Computed values

bare β-Ga2O3(010), surface Ga atom (bonded to 3 O, and to F of the adsorbate; 0.1 Å below the adsorbate-free surface's top heavy atom) beside reacted hexafluorobutadiene (split into F (on Ga) and C4F5 (on Ga and O)), coverage 0.73 per nm² by r2SCAN on r2SCAN+rVV10 geometries (remark: the surface is metastable, as it has a lower form; other products may be lower) => ground-state partial charge on Ga from Bader analysis 1.94 e, final-state partial charge on Ga from Bader analysis, including the charge of the core hole 2.35 e